| crystal | case | theory | ionization potential [eV] |
|---|---|---|---|
| ordered Ge$_{0.5}$Sn$_{0.5}$I$_{2}$ | 2D slab | hybrid DFT (HSE06) | 6.3 |